We ran RPBE//rev-vdW-DF2 on the reaction Ru(tmm)(CO)3* → Ru(CO)3* + tmm* on Ru(10-15) precovered with 8.9 CO per nm² (1.69 nm² cell, tmm: trimethylenemethane) (remark: the saddle has no imaginary mode on a rigid slab) and found that its energy of the activated complex relative to the reactant in the gas phase is 2.02 eV.